Computed values

Calculations on La3BiO6 in No. 199 (temperature: 300) with Boltzmann equation in PBEsol yield a mean frequency-normalised phonon broadening at 300 K from Boltzmann transport with the PBEsol functional of 15.87 %. With Boltzmann equation in PBEsol, we obtain for CeVO4F in No. 12 (temperature: 300) a mean frequency-normalised phonon broadening at 300 K from Boltzmann transport with the PBEsol functional of 9.32 %. Calculations on Mg2Sc3CrS8 in R-3m (temperature: 300) with Boltzmann equation in PBEsol yield a mean frequency-normalised phonon broadening at 300 K from Boltzmann transport with the PBEsol functional of 1.35 % and a coherence fraction κ_C/κ_L at 300 K (PBEsol, BTE) of 3.70 %.